Simulation summary

formula  space group  case  theory  electron affinity (EA) [eV]
AgCu3O2  -  (0001) film, about 12 Å thick (on the ordered crystal's own axes)  LDA  4.96
Na3PS4  I-43m  (001) surface, 10.4 Å film  PBE+D3(BJ)  3.25